Computed values

crystal  space group  system  method  remark  result  measured
orthorhombic Ti3Sn  -  -  GGA-PBEsol  -  calculated band gap 0.00 eV  -
YCuIn5  P4/mmm, no. 123  Cu_In (q = 0) defect (12-fold site), pure-element reservoirs, 28-atom supercell  r²SCAN+SOC  doubtful  E_form 0.58 eV  -
(010) TaW3 surface  Immm, no. 71  thickness t = 4.5 Å  r²SCAN+rVV10  -  E_vac − E_F 4.73 eV  -
Fe12CoNiPt2  I4/mmm, no. 139  -  EAM (force field)  -  V/N 11.5 Å^3/atom  -
Rb2LaOsO6  Fm-3m  Ba substituting for La, 1 in 4  r²SCAN  -  cell parameter a 8.642 angstrom; average bond length at the dopant site (6 nearest neighbors) 2.512 angstrom; relative change in volume per atom 2.634 %  -
A-type Y2O3  P-3m1  Ba substituting for Y, 1 in 18  RS-DDH  doubtful: the k-mesh, or the interpolation on it, may be too coarse  calculated largest gap near E_F 5.447 eV; calculated E_gap (HOMO-LUMO) 0.767 eV  undoped Y2O3 (Ia-3): band gap = 5.6 eV (approximate value)
ordered Sn0.2Ge0.6Si0.2  R3m, no. 160  -  HSE  -  electronic density of states near the Fermi level (within about 0.4 eV) 0.023 states/eV per atom  -
Hf2Mn3Ga  P6_3/mmc, no. 194  Pb_Ga defect, substituted fraction x = 1/6  mBEEF  -  electronic density of states near the Fermi level (within about 0.4 eV) 0.831 states/eV per atom  -
ordered Cd0.2Hg0.8Te  I-4m2, no. 119  In_Hg defect (site 2 of 2), 25% In substitution  GGA-PBEsol  -  calculated E_gap (HOMO-LUMO) 0.000 eV  -
Sc2SbS  R3m, no. 160  -  PET-OMAD-S (machine-learned potential)  -  polycrystalline shear modulus in the Voigt-Reuss-Hill approximation 40.77 GPa; E_Hill 105.1 GPa; elastic constant C11 117.4 GPa; elastic constant C12 45.19 GPa; elastic constant C13 76.83 GPa; elastic constant C33 136.4 GPa  -
(100) HfCoSi surface  P4/nmm, no. 129  thickness t = 11.1 Å  r²SCAN+rVV10  -  γ_surf 2.90 J m-2  -
La4Cu8Ge2Sb5P  I-42m, no. 121  -  r²SCAN+SOC  doubtful: it includes the strain energy of another functional's geometry  E_f -0.63 eV per atom  -
(11-20) PdNi5 surface  P-3m1, no. 164  thickness t = 7.6 Å  MEAM (force field)  -  γ_surf 1.84 J m-2  -
RbKZnGe  Amm2, no. 38  K_i (q = 0) defect, pure-element reservoirs, 32-atom supercell  r²SCAN  -  E_form 1.60 eV  -
MgCu2P2O8  P1  Ge substituting for P (site 2 of 2), 1 in 8  GGA-PBEsol  -  cell parameter a 4.826 angstrom; lattice constant b 5.330 angstrom; cell length c 6.353 angstrom; average bond length at the dopant site (4 nearest neighbors) 1.764 angstrom; relative change in volume per atom 0.529 %  -
LaPt2Zn4  P42/mnm  neutral Zn vacancy, 28-atom cell  r²SCAN  -  electronic density of states near the Fermi level (within about 0.4 eV) 0.392 states/eV per atom  -